DFT results

At the DFT-r2SCAN level, Ni3AlSi2 (P6/mmm) shows a formation energy from the elements of -0.50 eV/atom.

At the r²SCAN+U level, lithium cuprate (Immm) shows a shear elastic modulus of 50 GPa and an E-modulus of 129 GPa.

According to DFT-PBEsol, WNi2B2 (C2/m) has a calculated energy band gap of 0.00 eV.

According to DFT-r2SCAN, the (001) surface plane of VCr3Ru4Pt3Be3 (P4mm) has a surface formation energy of 2.27 J m-2.

At the DFT-r2SCAN level, Cs3K7BaSb4 (R3m) shows a calculated energy band gap of 1.28 eV.

At the r²SCAN+rVV10 level, CuInAlTe4 (Pmma) shows a mass per unit volume of 5.45 g/cm³, an E_compound − E_competing phases of 59 meV per atom, a crystal binding energy relative to isolated atoms of 3.26 eV/atom and a DOS at the Fermi level of 0.23 per eV per atom.

According to r²SCAN+U, NaSr5Ni5O15 (C2) has an average volume per atom of 12.2 Å^3/atom.

At the r²SCAN+rVV10 level, Co3In3P4 (Im-3m) shows a mass per unit volume of 7.19 g/cm³, an E_compound − E_competing phases of 224 meV per atom, a crystal binding energy relative to isolated atoms of 3.87 eV/atom and a DOS at the Fermi level of 0.29 per eV per atom.

According to DFT-r2SCAN, K2Na3B3 (P-4m2) has a formation energy from the elements of -0.01 eV/atom.

According to DFT-r2SCAN, NiB3 (P-1) has a formation energy from the elements of -0.03 eV/atom.

According to r²SCAN+rVV10, AuVSe3 (C2/m) has a formation energy from the elements of -0.49 eV/atom.

At the DFT-HSE06 level, Bi2UO6 (P-3m1) shows a calculated energy band gap of 2.68 eV.

At the DFT-r2SCAN level, CuF2·2H2O (Pna2_1) shows a net magnetization of 0.00 μB per atom.

At the DFT-r2SCAN level, Zr4TaWTc4C5 (Pmmn) shows a mass per unit volume of 9.80 g/cm³, an E_compound − E_competing phases of 45 meV per atom, a crystal binding energy relative to isolated atoms of 7.39 eV/atom and a DOS at the Fermi level of 0.31 per eV per atom.

At the r²SCAN+U level, CrMoO3 (P-3) shows a bulk modulus B_0 of 210 GPa.

At the DFT-r2SCAN level, RuPd15Be16 (Fm-3m) shows a calculated energy band gap of 0.00 eV.

At the r²SCAN+U level, Ba2VO4 (P2_1/c) shows a mass per unit volume of 5.33 g/cm³ and an E_compound − E_competing phases of -8 meV per atom.

At the r²SCAN+U+rVV10 level, NiIrCl5 (P-3) shows an average volume per atom of 21.2 Å^3/atom.

According to DFT-r2SCAN, TiNi6Si (P4/mmm) has a bulk modulus B_0 of 226 GPa.

At the DFT-r2SCAN level, HfTaN3 (P6/mmm) shows a net magnetization of 0.00 μB per atom.

At the r²SCAN+rVV10 level, Mg3WP4 (Pca21) shows an average volume per atom of 17.4 Å^3/atom.

At the r²SCAN+rVV10 level, ScWP2 (P63/mmc) shows a formation energy from the elements of -0.77 eV/atom.

At the DFT-r2SCAN level, Ca2Sc2O5 (P2_1/m) shows an average volume per atom of 12.2 Å^3/atom.

According to r²SCAN+rVV10, ZrAu2AsP (P2_1/m) has an average volume per atom of 17.7 Å^3/atom.

At the DFT-r2SCAN level, CrPt (C2/m) shows a bulk modulus B_0 of 175 GPa.

At the HSE06+D3 level, MnRuO3(SO4) (P-1) shows a calculated energy band gap of 0.80 eV.

At the r²SCAN+U level, PrEuTiO4 (P-1) shows a mass per unit volume of 6.81 g/cm³ and an E_compound − E_competing phases of 63 meV per atom.

At the DFT-r2SCAN level, In2MoO5 (C2/c) shows a calculated energy band gap of 0.53 eV.

At the DFT-r2SCAN level, NiZn2Al (P3m1) shows an average volume per atom of 13.6 Å^3/atom.

At the DFT-HSE06 level, magnesium orthotellurate (R-3) shows a calculated minimum direct band gap of 5.34 eV.

At the DFT-HSE06 level, MgRu2O6 (P42/mnm) shows a net magnetization of 0.00 μB per atom.

According to DFT-r2SCAN, HfZrWAu (P4/nmm) has a net magnetization of 0.00 μB per atom.